Simulation summary

ωB97M-V/SMD//B3LYP-D4 with no outer waters run on VOCl(OH)2(H2O)⁻ (aq), trigonal bipyramidal, doublet finished: spin population at the V center = 1.10
ωB97M-V/SMD//B3LYP-D4 with no outer waters run on VOF2(OH)(H2O)⁻ (aq), distorted trigonal bipyramidal, doublet finished: spin population at the V center = 1.06